Simulation summary

Crystal & Symmetry & Case & Theory & Bulk modulus [GPa] \\
\hline
Rh2AuGe & Fm-3m & on the lattice of Rh2CuGe & PBEsol & 394 \\
GaNiPtRh & F$\bar{4}$3m, cubic & - & LDA & 249 \\
NiRh$_{5}$ & Cmmm, orthorhombic & cell parameters taken from Rh$_{5}$Pt & PBEsol & 212 \\
Sc4In3N7 & I4mm & - & PET-OMat-S+D3(BJ) (machine-learned potential) & 187 \\
AuZrMg & P4/nmm, tetragonal & - & EAM (force field) & 72 \\
Cd$_{2}$HgSSe$_{2}$ & Imm2, orthorhombic & - & HSE06 & 53 \\
CrTa$_{7}$ & I4/mmm, tetragonal & cell parameters taken from V$_{7}$Cr & MACE-MPA-0 (machine-learned potential) & 582 \\
Co$_{3}$Hf$_{2}$Si & P6$_{3}$/mmc, hexagonal & - & HSE06 & 205 \\